Task: estimate the r²SCAN result for a neutral platinum-on-iron antisite (Pt_Fe) in Hf-Fe-Pt compound HfFe4Pt (space group F-43m, cubic) (24 atoms/cell).
Answer: average nearest-neighbor outward relaxation at the defect site 0.070 Å and maximum host-atom displacement 0.089 Å